T-phase (P42/nmc) Hf₀.₅Zr₀.₅O₂ (001) film with 2 layers of metal ions and vacuum on both sides, indexed with a = 3.6 Å, b = 3.6 Å, c = 5.2 Å, alternating Hf/Zr planes, unpassivated, symmetry imposed by r2SCAN+rVV10 (remark: not checked against measurements; keeps its phase only while its symmetry is held) → diagonal component of the surface stress tensor along the 5.06 Å cell edge (tension positive) 1.77 N/m, τ_⊥ (surface stress normal to the 5.06 Å cell edge, tension positive) 1.66 N/m, magnitude of the shear component of the surface stress along the 5.06 Å axis 5.65 N/m